Calculated properties

With LDA, we obtain for a (10-10) slab of ZnK4Sb2 (R-3m) (d_slab = 5.1 Å) an electron affinity of 1.8 eV.

Calculations on a (10-11) slab of Mn2SrF6 (P-31m) (d_slab = 14.0 Å) with PBEsol yield an electron affinity of 2.6 eV.